First-principles data

When La2NiZn (space group Amm2, No. 38) (pressure: 3 GPa) is calculated with rVV10, the density of states within about 0.2 eV of the Fermi level is 1.046 states/eV per atom and the mean Fermi velocity is 2.527 10⁵ m/s.
We ran r2SCAN on As4Cd2PbSn (space group I-42m, No. 121) and found that its density of states within about 0.2 eV of the Fermi level is 0.098 states/eV per atom.
We ran HSE06 on AgGa2Sc (space group P4/mmm, No. 123) and found that its density of states within about 0.2 eV of the Fermi level is 0.425 states/eV per atom, its mean Fermi velocity is 7.659 10⁵ m/s, its shear modulus (Hill average) is 46.36 GPa, its Young's modulus (Hill average) is 117.7 GPa, its elastic constant C11 is 132.8 GPa and its elastic constant C12 is 59.23 GPa.
When AgGa2Hf3 (space group P4/mmm, No. 123) is calculated with rev-vdW-DF2, the density of states within about 0.2 eV of the Fermi level is 0.715 states/eV per atom.
We ran BEEF-vdW on AuCu2InSn2 (space group P-4m2, No. 115) and found that its density of states within about 0.2 eV of the Fermi level is 0.386 states/eV per atom.
When Au2MgSi2Sr (space group P-3m1, No. 164) is calculated with r2SCAN, the density of states within about 0.2 eV of the Fermi level is 0.352 states/eV per atom.
When Ge2PtS2Te (space group P3m1, No. 156) is calculated with HSE06, the density of states within about 0.2 eV of the Fermi level is 0.521 states/eV per atom.
We ran WC on Mg2Zn (space group I4/mcm, No. 140) and found that its density of states within about 0.2 eV of the Fermi level is 0.380 states/eV per atom.
When In2KNaSi2 (space group P4mm, No. 99) is calculated with optB86b-vdW, the density of states within about 0.2 eV of the Fermi level is 0.190 states/eV per atom.
When CuTiZr4 (space group P4/mmm, No. 123) is calculated with PBEsol, the density of states within about 0.2 eV of the Fermi level is 1.200 states/eV per atom, the shear modulus (Hill average) is 34.85 GPa, the Young's modulus (Hill average) is 94.31 GPa, the elastic constant C11 is 155.9 GPa, the elastic constant C12 is 61.23 GPa and the elastic constant C13 is 100.1 GPa.
When Mn2AuGe (space group P4/mmm) is calculated with r2SCAN, the density of states within about 0.2 eV of the Fermi level is 0.358 states/eV per atom, the mean Fermi velocity is 6.611 10⁵ m/s, the spin polarisation near the Fermi level is -17.02 % and the largest spin moment on one atom is 4.165 μB.
When HfZr4Cu (space group P4/mmm) (on the lattice of HfZr4Ag) is calculated with r2SCAN, the density of states within about 0.2 eV of the Fermi level is 1.120 states/eV per atom.
When AlIn2Sc (space group P4/mmm, No. 123) (using the YIn2Al cell parameters) is calculated with vdW-DF2, the density of states within about 0.2 eV of the Fermi level is 0.541 states/eV per atom.
We ran MS0 on SnGe3 (space group R-3m) and found that its density of states within about 0.2 eV of the Fermi level is 0.032 states/eV per atom.
When TiRuNiAl (space group P4mm) is calculated with OFR2, the density of states within about 0.2 eV of the Fermi level is 0.351 states/eV per atom and the mean Fermi velocity is 3.886 10⁵ m/s.
When Mg2Sc2Zr (space group I4/mmm) is calculated with r2SCAN+SOC, the density of states within about 0.2 eV of the Fermi level is 0.781 states/eV per atom.